Computed values

We ran HSE06 ΔSCF on r2SCAN+rVV10 geometries on a surface O atom (bonded to Si, and to Si of the adsorbate; 0.3 Å below the adsorbate-free surface's top heavy atom; one of 2 alike) beside the adsorbed product of the step O-H* + O-SiH2I* → (O)2SiH2* + HI (earlier: SiH2I2 binds at O-H and loses I as HI) on amorphous SiO2 with 4.1 OH per nm² (coverage 0.69 per nm²) (remark: its lab check passed, but had no case like this; one small patch, and a learned potential made the glass; the surface is metastable, as it has a lower form; the product may have lower forms) and found that its O 1s XPS binding energy referred to the vacuum level of the surface before adsorption and calibrated to a single measured peak is 538.33 eV and its XPS chemical shift of O 1s from the substrate component is 0.16 eV.